First-principles data

Formula, Space group, Functional, Remark, Enthalpy of mixing ΔH_mix from the R3m end members Ti₃MoC₃N and Ti₃VC₃N [meV/atom]
C₆MoN₂Ti₆V, Pm, HSE06, doubtful: it includes the strain energy of another functional's geometry, 0.321